First-principles data

With PBEsol, we obtain for Cd5SSe4 (space group I4/m) a formation energy of -0.5 eV per atom. With HSE06, we obtain for Tl2FeF5 (space group P4/mmm, No. 123) a formation energy of -2.3 eV per atom. With HSE06, we obtain for infinite-layer YNiO2 (remark: doubtful) a formation energy of -2.4 eV per atom. Calculations on BiIn2FeO6 (space group R3, No. 146) with HSE06 (remark: not the ground state) yield a formation energy of -1.4 eV per atom.